Calculated properties

With PW91, we obtain for L11 CuPt (remark: doubtful) a density of states within about 0.2 eV of the Fermi energy of 0.429 states/eV per atom. With r2SCAN+rVV10, we obtain for the thorium monoantimonide (001) surface [Fm-3m, #225] (thickness t = 15.7 Å) a density of states within about 0.2 eV of the Fermi energy of 0.603 states/eV per atom. Calculations on the NbTaHf<sub>2</sub>C<sub>4</sub> (110) surface [P4/mmm, #123] (thickness t = 4.6 Å) with PBE (remark: doubtful) yield a density of states within about 0.2 eV of the Fermi energy of 0.349 states/eV per atom. With PBE, we obtain for diplatinum silicide [I4/mmm, #139] a density of states within about 0.2 eV of the Fermi energy of 0.252 states/eV per atom and an average Fermi velocity of 10.38 10⁵ m/s. Calculations on the (100) surface of LaRu2Si2 [I4/mmm] (4.2 Å film) with PBEsol yield a density of states within about 0.2 eV of the Fermi energy of 0.804 states/eV per atom. With PBEsol, we obtain for the strontium iron arsenide (101) surface [I4/mmm, #139] (thickness t = 11.1 Å) a density of states within about 0.2 eV of the Fermi energy of 0.651 states/eV per atom, a spin polarization P close to the Fermi level of -32.02 % and a largest atomic spin magnetic moment of 1.935 μB. With r2SCAN, we obtain for the (111) surface of L12 LaPd3 [Pm-3m] (4.9 Å film) a density of states within about 0.2 eV of the Fermi energy of 0.313 states/eV per atom. With LDA, we obtain for the fcc metallic silver (110) surface (thickness t = 8.5 Å) (remark: doubtful) a density of states within about 0.2 eV of the Fermi energy of 0.322 states/eV per atom.